Calculated properties

- unsupported (101) nanosheet comprising 6 cationic layers of orthorhombic Pca21-Hf0.5Zr0.5O2, P along c, Hf and Zr ordered on alternate planes, 1×2 in-plane supercell, transfer of 1 O²⁻ per 74 Å² from the negative side to the positive side: r2SCAN+rVV10 (remark: not checked against measurements) cation interlayer relaxation Δd_1,2 vs. bulk (counted from the P+ surface) -12.1 %, cation interlayer relaxation Δd_2,3 vs. bulk (counted from the P+ surface) 5.0 %, cation interlayer relaxation Δd_3,4 vs. bulk (counted from the P+ surface) -2.8 %, cation interlayer relaxation Δd_4,5 vs. bulk (counted from the P+ surface) 1.6 %, cation interlayer relaxation Δd_5,6 vs. bulk (counted from the P+ surface) -6.7 %
- an α-In2Se3-type monolayer of Al2S2Se (S-Al-Se-Al-S from the bottom), in a form that is polar, but stacked as AbBaC, on the polar form's lattice: r²SCAN (remark: not checked against measurements) total energy minus that of the polar structure -9.68 meV per 5-atom cell
- pristine am-Al2O3 surface, surface Al atom (bonded to 4 O, and to Cl of the adsorbate; 1.0 Å below the adsorbate-free surface's top heavy atom) beside intact adsorbed BCl3, adsorbate coverage of 0.90 per nm²: r2SCAN ΔSCF on r2SCAN+rVV10 geometries (remark: its lab check passed, but had no case like this; one small patch, and a learned potential made the glass; at best metastable, as a reacted form is lower; a bond of the surface opens) binding energy offset of the aluminum 2p3/2 photoemission peak from the substrate's own peak 0.93 eV, Al 2p3/2 BE shift from the substrate line (initial-state part only) 0.93 eV, Al 2p3/2 final-state shift vs. the substrate line 0.00 eV
- diffusion of the pair of substitutional Zr and a vacancy on Si sites along the (112)[1-10] symmetric tilt grain boundary in C11b WSi2: PBEsol (remark: not checked against measurements) migration activation energy Ea,m parallel to [1-10] 4.26 eV, migration activation energy Ea,m parallel to [11-1] 5.00 eV, lowest-direction migration energy relative to bulk 2.53 eV, migration barrier in the easiest direction minus the bulk's, plus the segregation energy -0.62 eV
- Ga-Zn-O in the amorphous phase (Ga:Zn at. ratio 1:2), Zn atom (bonded to 4 O; 2.55 Å from the defect) at interstitial H (charge +1; as a hydroxyl; nearest metals Ga at 2.4 Å, Zn at 2.5 Å, Zn at 2.5 Å, Zn at 2.7 Å and Zn at 2.7 Å): r²SCAN (remark: not checked against measurements; a learned potential made the glass; includes a lasting rearrangement of the glass; without the cell's charged background, about 0.2 eV higher per unit of positive charge; with the core hole its sign may differ) initial-state chemical shift of the Zn 1s binding energy from its mean in the defect-free film 0.62 eV, Zn 1s BE shift (initial state only, same atom, defective minus pristine) -0.09 eV
- Ce-doped tetragonal ZrO2 (P42/nmc) with 12.5% of the cation sites substituted, epitaxially strained to the (111) plane of the polar phase at +2% biaxial strain, in its own lowest-energy orientation, single Zr28Ce4O64 SQS: r2SCAN+rVV10 (remark: the tetragonal cell is distorted, and is tetragonal only on average) mean of the two in-plane normal stresses (positive in tension) 3.0 GPa
- (001) facet of monoclinic-phase HfO2, fluorinated to 7.6 bridging F per nm², surface Hf atom (bonded to 4 O and 2 F, and to F of the adsorbate; 0.9 Å below the adsorbate-free surface's top heavy atom) beside intact adsorbed SiF4, adsorbate coverage of 0.95 per nm²: HSE06 ΔSCF on r2SCAN+rVV10 geometries (remark: its lab check passed, but had no case like this; one of several forms of this termination; the surface is metastable, as it has a lower form; at best metastable, as a reacted form is lower; less sure for a transition metal in a compound) binding energy offset of the hafnium 4f7/2 photoemission peak from the substrate's own peak 0.42 eV
- non-crystalline In–Ga–Zn oxide with [In]:[Ga]:[Zn] = 4:1:1, O atom (neighbours In at 2.01 Å (which has 5 O), In at 2.05 Å (6 O), In at 2.24 Å (5 O); 3.49 Å from the defect) at an O vacancy holding one H (charge -1; as H on metal; the missing O was bonded to 3 In; nearest metals In at 2.0 Å, In at 2.1 Å, In at 2.3 Å, In at 3.1 Å and In at 3.3 Å): r2SCAN ΔSCF (remark: not checked against measurements; a learned potential made the glass; metals trap two of the electrons, and in HSE06 such forms are almost never as stable as charge +1; includes a lasting rearrangement of the glass; without the cell's charged background, about 0.2 eV higher per unit of positive charge) O 1s core-level shift (CLS) from the mean O binding energy in the pristine film -0.94 eV